DFT results

Within r²SCAN with independent particles and HSE06's gap, at long wavelengths, HgO (No. 138) (gap: HSE06, wavelength: 589, thickness: 500) is found to have a static refractive index in the independent-particle approximation of 2.25 and an independent-particle birefringence Δn in the long-wavelength limit of 0.016. Experimentally, HgO (montroydite, Pnma) has a size of the birefringence of 0.28 (at 671 nm, greatest minus least index, Li light). Experimentally, HgO (yellow, Pnma) has a refractive index of 2.37.

NaTbS2 (R-3m) (gap: HSE06, wavelength: 589, thickness: 500) was studied in PBE with independent particles and HSE06's gap, at long wavelengths, where its static refractive index in the independent-particle approximation equals 2.30 and its independent-particle birefringence Δn in the long-wavelength limit equals 0.129.

spinel MgSc2Se4 (Fd-3m) (gap: G0W0, wavelength: 480, thickness: 500) was studied in r²SCAN+rVV10 with independent particles and G0W0's gap, at long wavelengths, where its static refractive index in the independent-particle approximation equals 2.43 and its independent-particle birefringence Δn in the long-wavelength limit equals 0.000.

Within r²SCAN+U with independent particles and HSE06's gap, at long wavelengths, FeVO3 (No. 148) (gap: HSE06, wavelength: 589, thickness: 500) is found to have a static refractive index in the independent-particle approximation of 2.60 and an independent-particle birefringence Δn in the long-wavelength limit of 0.115.

RhNbO4 (No. 2) (gap: HSE06, wavelength: 589, thickness: 500) was studied in r²SCAN with independent particles and HSE06's gap, at long wavelengths, where its static refractive index in the independent-particle approximation equals 2.83 and its independent-particle birefringence Δn in the long-wavelength limit equals 0.184.

Within r²SCAN with independent particles and G0W0's gap, at long wavelengths, Ba2ZnAs2 (No. 72) (gap: G0W0, wavelength: 589, thickness: 500) is found to have a static refractive index in the independent-particle approximation of 2.95 and an independent-particle birefringence Δn in the long-wavelength limit of 0.198.

Th3P4-type Th3As4 (gap: HSE06, wavelength: 589, thickness: 500) was studied in r²SCAN with independent particles and HSE06's gap, at long wavelengths, where its static refractive index in the independent-particle approximation equals 4.35 and its independent-particle birefringence Δn in the long-wavelength limit equals 0.000.

Within r²SCAN+rVV10 with independent particles and HSE06's gap, at long wavelengths, Cs2InAsCl6 (No. 225) (gap: HSE06, wavelength: 589, thickness: 500) is found to have a static refractive index in the independent-particle approximation of 2.83 and an independent-particle birefringence Δn in the long-wavelength limit of 0.000.